With PBEsol, we obtain for a neutral lithium vacancy defect (next to 4 Ga, 4 Li and 6 Rh) in Li2RhGa [No. 119] (in-plane strain: -3% biaxial, plane: (001), cell size: 32 atoms, μi = μi(pure element)) (remark: doubtful) a formation enthalpy of 1.11 eV.

Calculations on a neutral aluminum vacancy defect (next to 3 As and 1 Sb) in In4Al2As3Sb3 [No. 1] (24-atom simulation cell, with respect to the elemental phases) with PBEsol (remark: doubtful) yield a formation enthalpy of 2.60 eV.

With MACE-MPA-0 (machine-learned potential), we obtain for a neutral Hf-on-Ti antisite (site 1 of 2) in HfTi3O8 [C2/m] (36-atom cell, from the pure elements) a formation enthalpy of -1.50 eV.

Calculations on a neutral silver vacancy defect (site 7 of 10) in Ag10Cu2Sn3Sb [No. 6] (32-atom simulation cell, with respect to the elemental phases) with PBEsol (remark: doubtful) yield a formation enthalpy of 0.39 eV.

With PBE, we obtain for a neutral Pd interstitial in Pd [Fm-3m] (27-atom cell, from the pure elements) (remark: doubtful) a formation enthalpy of 5.99 eV.

With PET-OMat-S (machine-learned potential), we obtain for the neutral carbon interstitial in Nb [No. 229] (32-atom simulation cell, with respect to the elemental phases) a formation enthalpy of -0.55 eV.

With PET-OMat-S (machine-learned potential), we obtain for a neutral N vacancy (site 8 of 8) in ZrSi2N4 [Pm] (28-atom cell, from the pure elements) a formation enthalpy of 3.27 eV.

Calculations on a neutral Mo-on-Te antisite (site 3 of 3) in Mo2SeTe3 [P3m1] (24-atom cell, from the pure elements) with PET-OMat-S (machine-learned potential) (remark: doubtful: it includes the strain energy of another functional's geometry) yield a formation enthalpy of 4.00 eV.